Within ωB97M-V//ωB97X-D3(BJ), gaseous SnCl(OEt) (name: chloro(ethoxo)tin) (remark: not checked against measurements) is found to have an IP_vert of 9.88 eV, an adiabatic ionization potential of 9.17 eV, an EA_v of 0.81 eV, an EA_ad of 1.07 eV and an anion VDE of 1.25 eV.
a regular O atom near the interface of amorphous SiO2 on amorphous InGaZnO4 (model 2) (6.4 Å into the amorphous InGaZnO4 from interface 2, total charge +1, reaction: O-H → H on another O, sought towards the channel's middle) was studied in r2SCAN (remark: one path at one site in one model; may include a change elsewhere in the stack; the products have a lower arrangement; not checked against measurements), where its E$_{TS}$ − E$_{FS}$ equals 0.52 eV and its reaction energy, ΔE equals -0.39 eV.